Simulation summary

According to r2SCAN, CsNa2BiSe4 [I-42m] has a volume of 34.9 Å3/atom.
According to r2SCAN, Ag₃Cu₂NiSn₂ [R3m] has a volume of 16.3 Å3/atom.